Simulation summary

Task: estimate the DFT-LDA result for GaGeSbTe$_{4}$ (space group #119) (in the ScGeSbTe$_{4}$ lattice).
Answer: near-Fermi-level density of states (DOS, window half-width ≈ 0.2 eV) 0.515 states/eV per atom

Q: What does GGA-PBEsol give for NbMo (space group #65)?
A: The near-Fermi-level density of states (DOS, window half-width ≈ 0.2 eV) is 0.605 states/eV per atom and the average v$_{F}$ is 7.904 10⁵ m/s.

Task: estimate the GGA-PBEsol result for Ta$_{5}$SbAs$_{3}$ (space group #8) (+2% biaxial strain parallel to (001)).
Answer: near-Fermi-level density of states (DOS, window half-width ≈ 0.2 eV) 0.368 states/eV per atom, E(ε) − E(0) 11.71 meV per atom and mean biaxial stress (tension positive) 4.797 GPa

Task: estimate the MS2 result for TiWGe (space group #189) (+1% biaxial strain parallel to (11$\bar{2}$0)).
Answer: near-Fermi-level density of states (DOS, window half-width ≈ 0.2 eV) 0.829 states/eV per atom